First-principles data

We ran r²SCAN+rVV10 on RbB4N4 [P-3m1] and found that its smallest eigenvalue of the plasma frequency tensor is 0.63 eV, its second-largest principal plasma energy ħω_p as a fraction of the largest is 1, its total solar absorptance of a smooth, flat surface is 57 %, its daylight transmittance at a film thickness of 10 nm is 97 %, its quasi-static Q_LSPR (−ε1/ε2) at 1550 nm is 0.01 and its spectral reflectance at 1550 nm is 76 %.